Computed values

reaction Ru(C6H6)(tmm)(g) + 4 NH3(g) → Ru(s) + C6H6(g) + 4 HCN(g) + 7 H2(g), tmm: trimethylenemethane | r²SCAN+rVV10//rev-vdW-DF2 (remark: this method missed its lab check, putting depositions too far uphill) | ΔE$_{elec}$ of reaction: 7.99 eV | ΔG at 200 °C with each gas at 1 bar: 1.93 eV | ΔG at 300 °C with each gas at 1 bar: 1.00 eV | ΔG at 400 °C with each gas at 1 bar: 0.05 eV